Calculated properties

Crystal  Symmetry  Case  Functional  Migration barrier Em [eV]
diamond cubic Si  Fd-3m  F migration by the interstitial mechanism, path: the lowest for long-range travel, charge -1  r2SCAN  0.61